First-principles data

## HfSnO4 [P-421m], (100) surface, 9.7 Å film
HSE06@PBE results
theoretical band gap: 4.00 eV

## FeB-type TiSi [Pnma], (010) surface, 7.2 Å film
PBEsol results
density of states N(E) averaged over approximately EF ± 0.2 eV: 0.680 states/eV per atom

## ordered Ba0.5Sr0.5Zr0.5Ti0.5O3 [F-43m]
PBE results
remark: doubtful: the cell and its end members may not have kept one structure
formation energy referenced to the Fm-3m phases of Ba2ZrTiO6 and Sr2ZrTiO6: 3.655 meV atom⁻¹

## kesterite-type Cu2ZnSnS4, Ga_{Zn}, 1/4 substitution
PBEsol+D3(BJ) results
remark: doubtful: it includes the strain energy of another functional's geometry
substitutional energy: 0.43 eV

## Ta3V [P2/m], Vac_{Ta}^{×} (14-fold site), -0.8% biaxial strain in the (001) plane (cubic {211}), 32-atom supercell
PBEsol results
density of states N(E) averaged over approximately EF ± 0.4 eV: 1.329 states/eV per atom

## Mg2ZnO3(010) surface [Immm], 6.3 Å thick film
LDA results
theoretical smallest direct gap: 2.326 eV

## ordered Ga0.5Al0.5(100) surface [C2/m], 4.7 Å thick film
PBEsol results
remark: doubtful
density of states N(E) averaged over approximately EF ± 0.2 eV: 0.492 states/eV per atom

## Ti3NbN4 [R-3m], Hf_{Nb}, 1/4 substitution
LDA results
density of states N(E) averaged over approximately EF ± 0.4 eV: 0.391 states/eV per atom

## PtNiCuAl2(11-20) surface [P3m1], 4.1 Å thick film
PBE results
density of states N(E) averaged over approximately EF ± 0.2 eV: 0.492 states/eV per atom

## Si4N4SeO [Cm], neutral N interstitial, 30-atom cell, from the pure elements
PBEsol results
defect formation energy: 3.94 eV

## ordered GeS0.5Se0.5 [Pmc21], isolated sheet, 3 ML
LDA results
remark: doubtful: it includes the strain energy of another functional's geometry
cleavage energy: 0.49 J/m²

## Ti3Al [P63/mmc], Zn substituting for Al, 1 in 6
LDA results
theoretical energy of the lowest unoccupied state relative to the highest occupied state: 0.000 eV